First-principles data

TiAg2 (No. 191); SCAN; electronic density of states near the Fermi level (within about 0.4 eV) 0.753 states/eV per atom
ordered Cd0.2Zn0.8S (No. 160); PBEsol (remark: without LO-TO splitting); highest-frequency Γ mode without LO–TO splitting 343 cm⁻¹
A15 V3Ge (No. 223); HSE06; heat of formation -0.4 eV/atom [observed: formation enthalpy -141.2 kJ/mol, or -0.3659 eV/atom (cubic, 298 K)]
Ga2Te5 (digallium pentatelluride) (No. 87); PBEsol; heat of formation -0.2 eV/atom